Calculated properties

With r²SCAN, we obtain for FePt₃O₈ (P6₃mc, hexagonal) a Fe root mean square displacement (1D RMSD) at 0 K of 0.040 angstrom, a Pt root mean square displacement (1D RMSD) at 0 K of 0.025 angstrom and an O root mean square displacement (1D RMSD) at 0 K of 0.051 angstrom.
With r²SCAN, we obtain for Ca₃Cu₃(AsO₄)₄ (C2, monoclinic) an upper bound on the polarization switching barrier of 148 meV/atom, an upper limit on the depth of the polar energy well of 148 meV/atom, an upper bound on the theoretical polarization switching field of 55.2 MV/cm and an energy of the nonpolar reference structure relative to the polar phase of 148 meV/atom.
With HSE06, we obtain for LaZrF₇ (P2₁, monoclinic) a high-frequency relative permittivity of 2.13, an index of refraction of 1.46, a birefringence Δn of 0.009, a below-gap reflectance of 0.035 and an electronic dipole polarizability of 10.2 Å³ per formula unit.
Calculations on Mg₂GaVO₆ (R3, rhombohedral) with r²SCAN yield a refractive index for light polarized perpendicular to the c axis of 2.203 and a refractive index for light polarized along the c axis of 2.130.
Calculations on SrMnTaO5 (C2/c) with r2SCAN+U (remark: has imaginary modes) yield a wavenumber of the most imaginary phonon mode of -25 cm^-1 and an ω_max of 890 cm^-1.
Calculations on CeSI (Pbca, orthorhombic) (at 300 K) with r2SCAN+rVV10 yield a phononic part of the thermal conductivity for heat flow along the crystallographic a axis of 1.5 W m⁻¹ K⁻¹, a lattice thermal conductivity along the b axis of 0.84 W m⁻¹ K⁻¹ and a lattice thermal conductivity along the c axis of 1.6 W m⁻¹ K⁻¹.
With r²SCAN, we obtain for Hf₂ZrPt₄Sb₄ (I-42m, tetragonal) a static dielectric constant of 18.2.
Calculations on Na3SbSe3 (P213) (at 300 K) with r2SCAN+rVV10 yield a size of cubic forces relative to harmonic forces in per cent for classical thermal motion of 24, a percentage contribution of four-phonon processes to the scattering of heat-carrying phonons of 12 and a wave-like tunneling share of κ_L in percent of 30.